Simulation summary

With r2SCAN, we obtain for an O atom (bonded to 1 In, 1 Ga and 1 Zn; 2.93 Å from the defect) at an O vacancy (charge +2; the missing O was bonded to 2 In, 1 Ga and 1 Zn; nearest metals Zn at 2.5 Å, In at 2.5 Å, Ga at 2.7 Å, In at 2.8 Å and Zn at 3.1 Å) in InGaZnO4 with an amorphous structure (remark: not checked against measurements; a learned potential made the glass; without the cell's charged background, about 0.2 eV higher per unit of positive charge; with the core hole its sign may differ) an O 1s binding energy shift in the initial-state approximation, relative to the O mean in the pristine film of 0.15 eV and an O 1s BE shift (initial state only, same atom, defective minus pristine) of 0.30 eV.